Within r2SCAN, an isolated [100] wire in vacuum, 0.85 nm in diameter, of TiAl [P4/mmm, No. 123] (indices of the four-atom cell, 14 atoms per repeat, as Al7Ti7, 300 K, current along the wire) (remark: not checked against measurements; magnetic here, unlike the bulk, perhaps spuriously) is found to have a ballistic conductance of 1.85 G₀, a ballistic conductance per cross-sectional area of 0.254 ×10¹⁵ S/m², a ratio to the bulk's ballistic conductance per area of 0.298, a ratio to the bulk's conductivity (at the same constant relaxation time) of 0.202 and a share of the ballistic conductance in the majority spin channel of 46 %.

Interstitial Ti in Si (charge +1, spin 3/2, about Td symmetry, nucleus: Si with 4 Si at 2.36 Å, 6.1 Å from the atom with the most spin, mean of 24 alike) was studied in r²SCAN on HSE06 geometries, where its net spin on the atom (in its Voronoi cell) equals 0.008 electrons.

GaN (wurtzite), Ca content 25% and Ti content 25% of cation sites (zero stress, one Ga$_{24}$Ca$_{12}$Ti$_{12}$N$_{48}$ special quasirandom structure (SQS)) was studied in HSE06 (remark: this method missed its lab check), where its computed band gap (counting any defect levels) equals 2.76 eV.

Within optB88-vdW//rev-vdW-DF2, the reaction of adsorbed MoBr with adsorbed H to give adsorbed Mo and adsorbed HBr on the Si-terminated (112) surface of tetragonal MoSi$_2$ (remark: the same calculation in rev-vdW-DF2 missed its lab check) is found to have an activation barrier from the separately adsorbed reactants of 2.67 eV.

Within HSE06, interstitial H in rutile TiO$_2$ (charge 0, spin 1/2, about C1 symmetry, nucleus: Ti with 6 O at 1.90 to 2.01 Å, 3.56 Å from the atom with the most spin) is found to have a net spin on the atom (in its Voronoi cell) of 0.017 electrons, a net s spin on the atom (in its PAW sphere) of 0.001 electrons, a net p spin on the atom (in its PAW sphere) of 0.001 electrons and a net d spin on the atom (in its PAW sphere) of 0.018 electrons.

Within r²SCAN+rVV10, the reaction [C6H6N]* + Mo(C6H6)2 → [C6H6N]Mo(C6H6)* + C6H6 at a full inhibitor layer of aniline (bound by aniline + OH* → C6H6N* + H2O; 4.5 per nm²), less one molecule per cell, on amorphous Al$_2$O$_3$ with 7.2 OH/nm² (surface cell area 1.11 nm²) (remark: not checked against measurements; from a constrained structure, not a true saddle; one patch of a glass that a learned potential made; the slab has a lower form; the true top may be higher) is found to have an activation barrier (from the adsorbed state) of 2.60 eV.

Within LAK on r²SCAN geometries, an In atom (bonded to 6 O; to 5 O without the defect; 3.60 Å from the defect) at interstitial H (charge -1; as H on metal; nearest metals Ga at 1.7 Å, In at 2.0 Å, In at 2.7 Å, Ga at 3.0 Å and In at 3.6 Å) in amorphous In-Ga oxide (In:Ga = 1:1) (remark: such values missed their lab check, which had only other elements; a learned potential made the glass; usually not the lowest form at this charge) is found to have a quadrupole coupling C_Q of ¹¹⁵In of 220 MHz.

a free-standing (001) film of 6 cation layers cut from tetragonal (P42/nmc) HfO2 (indexed on a 3.6 × 3.6 × 5.2 Å cell, with 1 × (O added as a peroxide) on each face per 25 Å² cell) was studied in PBEsol on r²SCAN+rVV10 geometries (remark: not checked against measurements; it may have no barrier to the lower form; only metastable), where its surface energy (mean of both faces, relative to the crystal and free O2 at 0 K) equals 1.40 J/m², its energy relative to the bulk monoclinic (P21/c) phase and free O2 at 0 K equals 506.0 meV per cation, its energy change from the bare film (per O added as a peroxide, taking up O2, negative if favorable) equals -0.064 eV and its magnitude of the difference between its faces' vacuum levels equals 0.10 eV.

the reaction AlH2(N(CH3)3)* → AlH2* + N(CH3)3* on Al/Rh-terminated RhAl(110) was studied in rev-vdW-DF2 (remark: this method missed its lab check), where its activation barrier from the adsorbed reactant equals 0.81 eV.

Within PBE0-D3(BJ)//ωB97X-D3(BJ), the reaction ReF$_5$(g) → ReF$_4$(g) + F(g) (remark: not checked against measurements) is found to have a bond dissociation energy at 0 K of 3.98 eV.

the gas-phase reaction MoO2Br2 + HOSiH2OSiH2OH → MoO(OSiH2OSiH2OH)(OH)Br2 (second reactant: a molecular model of a pair of neighbouring silanols; surface modeled: silica) was studied in ωB97X-D3(BJ) (remark: another of the model's groups binds in the highest saddle, which may lie too low), where its activation entropy at 298 K and 1 bar (from separated reactants, singlet path) equals -218.2 J/(mol K) and its zero-point contribution to the activation enthalpy (from separated reactants, singlet path) equals -3.5 kJ/mol.

The reaction 2 N (adatoms) → N2(g) (desorption of a group V dimer) at two adatoms in neighbouring hollows (bare N and bare N) on clean GaN(0001) with N adatoms (not counting the cost of moving one adatom there from the 2×2 pattern, 1.05 nm² cell) was studied in rev-vdW-DF2//r²SCAN+rVV10 (remark: not checked against measurements; a spin crossing wasn't calculated; its electronic state is in doubt), where its activation barrier equals 2.33 eV.